formula; case; theory; remark; fraction of the conduction band edge state on antimony [%]; conduction-band-edge spin splitting ΔEc (minority − majority) [eV]
2H-MoS2 (P63/mmc) with Sb on 6.25% of the S sites (2.3×10²¹ cm⁻³); bulk layered crystal, periodic array of neutral dopants, at the undoped r2SCAN+rVV10 lattice, no spin-orbit coupling; TASK on r2SCAN+rVV10 geometries; "not checked against measurements; its carriers are neither clearly free nor bound"; 2.7; 0.033